Calculated properties

Ru2ZrSi (#225), 600 K by r²SCAN => median mean free path (MFP) of heat-conducting phonons 9.9 nm, median speed of heat-carrying phonons 2.8 km s⁻¹, thermal-conductivity-weighted median phonon lifetime 4.2 ps
La2ScRhO6 (P21/c) by r²SCAN => phonon free energy Fph(50 K) 59 meV/atom, phonon free energy Fph(100 K) 57 meV/atom, phonon free energy Fph(200 K) 47 meV/atom, phonon free energy Fph(298 K) 29 meV/atom, phonon free energy Fph(600 K) -64 meV/atom, phonon free energy Fph(1000 K) -244 meV/atom
IrSb2 (#14) by r²SCAN => phonon free energy Fph(50 K) 28 meV/atom, phonon free energy Fph(100 K) 24 meV/atom, phonon free energy Fph(200 K) 4 meV/atom, phonon free energy Fph(298 K) -27 meV/atom, phonon free energy Fph(600 K) -166 meV/atom, phonon free energy Fph(1000 K) -410 meV/atom
NaSr4Sb3O12 (#14) by r²SCAN => electronic contribution to the dielectric constant 3.71, ionic dielectric constant 14.4, refractive index 1.92, linear birefringence 0.007, electronic zero-frequency reflectivity R(0) 0.100, electronic part of the polarisability (αel) 30.2 Å³ per formula unit